Calculated properties

Crystal, Case, Theory, Remark, Result
"Si(110), with one H on each top Si atom", "band of the rock of CH3 bonded to Si (the highest in wavenumber of 3 such; 3 modes per cell) at the reacting site after the step Si-H* + SiMe3(NMe2) → Si-SiMe3* + HNMe2, 1.3 nm² cell", GGA-PBEsol, "not checked against measurements; the product may have lower forms; rough, from few k-points", "infrared intensity per cell, sum of the two in-plane polarizations 190 km/mol"
"dehydrated a-SiO2 with 1.4 free OH groups per nm² and strained, exposed Si atoms", "band of the Si-O stretch of OH bonded to Si (mixed with the motion of the slab's own bonds; one mode per cell) at the reacting site before the step O-H* + HfCl4 → O-HfCl3* + HCl, cell covering 1.5 square nanometres", rev-vdW-DF2, "not checked against measurements; one small patch, and a learned potential made the glass", infrared intensity per cell for polarization perpendicular to the surface 13 km/mol
β-Si3N4(0001) with NH2 and NH coverages of 6.0 and 6.0 nm⁻², "band of the bend of NH bonded to two Si (mixed with the antisymmetric Si-N stretch of NH bonded to two Si; one mode per cell) at the reacting site after the step N-H* + Hf(NMe2)4 → N-Hf(NMe2)3* + HNMe2, cell covering 1.5 square nanometres", GGA-PBEsol, not checked against measurements; the product may have lower forms, infrared intensity per cell for polarization perpendicular to the surface 23 km/mol